Calculated properties

Compound  Symmetry  Case  Method  Remark  Result
GaInO3  R-3c  -  PBE  -  lattice parameter a 5.381 Å; lattice constant c 13.40 Å; crystallographic density D_x 6.893 g/cm^3; average nearest-neighbor distance 2.023 Å
Mo2Re  Fmmm  +2% biaxial strain in the (001) plane  PBE  -  electronic density of states near the Fermi level (within about 0.2 eV) 0.883 states/eV per atom; mean Fermi speed 6.539 10⁵ m/s
Rb2HfF6  P-3m1  -  PBE  without LO-TO splitting  highest optical phonon frequency at Γ 570 cm^-1
PbSc2TiO6  R32, #155  at 9 GPa  LDA  -  cell volume per atom 11.4 Å³ per atom